With B2GP-PLYP-D3(BJ)//ωB97X-D3(BJ), we obtain for the gas-phase dissociative electron attachment e⁻ + Ge(hmds) → Ge⁻ + hmds (hmds: bis(trimethylsilyl)amido) (remark: not checked against measurements) a minimum energy thermochemically required for the reaction at 0 K of 2.78 eV.